r²SCAN predicts that the recoil ejection of SiHCl2 from the surface of HCl-treated Si(111) (starting termination of one H per top Si, uptake of 5.2 HCl per nm²) (center-of-mass impulse on SiHCl$_2$ along the outward normal, with its Si atom 2.82 Å below the highest atom and 1 Si-Si bond to the substrate, cell area 1.15 nm², T = 0 K) (remark: Bader's method divides the host's own bonds unreliably) has a Bader charge of the kicked Si (before the kick) of 1.87 e and a mean Bader charge of the Si bonded to it (before the kick) of 0.65 e.